## Ga13C2 (R-3m)
PBEsol results
average DOS within approximately ±0.4 eV of the Fermi level: 0.289 states/eV per atom
modulus of rigidity (Hill average): 31.39 GPa
Young's modulus (Voigt–Reuss–Hill average): 82.35 GPa
elastic modulus C11: 112.4 GPa
elastic modulus C12: 51.47 GPa
elastic modulus C13: 48.86 GPa

## Ni2Ir(001) (I4/mmm, no. 139), 5.1 Å thick film
HSE12 results
remark: doubtful: it includes the strain energy of another functional's geometry
surface energy γ: 2.35 J m-2

## ordered TaW0.5Mo0.5C2 (P3m1, no. 156), neutral Ta antisite on the W site (Ta_W), supercell of 32 atoms
HSE06 results
average DOS within approximately ±0.4 eV of the Fermi level: 0.414 states/eV per atom

## TiCrCN(110) (P4mm, no. 99), 10.4 Å thick film
HSE06 results
remark: doubtful
work function Φ: 3.77 eV

## HfTi3Br10I2 (Cm)
r2SCAN results
remark: doubtful: it includes the strain energy of another functional's geometry
formation enthalpy: -1.55 eV per atom

## Cr2EuAs2 (Immm, no. 71), Fe atom occupying a Cr lattice site (Fe_Cr), 1 of 16 replaced
PBEsol results
unit-cell parameter a: 3.858 Å
b-axis length: 3.860 Å
c-axis lattice parameter: 11.91 Å
mean distance between the dopant and its 8 nearest neighbours: 2.561 Å
relative change in volume per atom: -0.357 %

## PtCu (Pm-3m)
r2SCAN+SOC results
remark: doubtful: the average over energy may be far from the value at the Fermi level itself, and can even change the other way
average DOS within approximately ±0.4 eV of the Fermi level: 1.077 states/eV per atom

## Ni3Ba(10-10) (R-3m, no. 166), 11.7 Å thick film
HSE06 results
average DOS within approximately ±0.2 eV of the Fermi level: 0.431 states/eV per atom

## GaZn2LaGe (P4/nmm, no. 129), neutral Ga vacancy (V_Ga), supercell of 40 atoms
HSE06 results
average DOS within approximately ±0.4 eV of the Fermi level: 0.207 states/eV per atom

## In4Au6PdCu5 (Fmmm, no. 69)
BLYP results
remark: doubtful: it includes the strain energy of another functional's geometry
mixing energy relative to Pd3Au3In2 and Cu3Au3In2 in the Pmmm structure: -0.521 meV per atom

## AuYMg2 (Cmcm, no. 63)
PBEsol results
atomic volume: 22.3 Å³ per atom

## Mo2Ti3(0001) (R-3m, no. 166), 9.1 Å thick film
N12 results
work function Φ: 3.38 eV

## Ni5Ir(10-10) (P-62m, no. 189), 7.5 Å thick film
HSE06 results
calculated VBM–CBM gap: 0.00 eV

## Mg3AuAg2, (101) film, about 9 Å thick ({310} on the underlying cubic axes)
PBEsol results
unit-cell parameter a: 3.307 Å
b-axis length: 10.18 Å
mean nearest-neighbour (NN) spacing: 2.770 Å
distance between the outermost atomic planes: 8.070 Å

## Fe3Al (I4/mmm), (100) surface, 8.0 Å film
HISS results
remark: doubtful: the run may have ended in a false, metastable or unconverged electronic or spin state
work function Φ: 4.56 eV

## MoBr2Cl2 (C2/m, no. 12)
optB86b-vdW results
total magnetic moment per atom: 0.16 μ_B/atom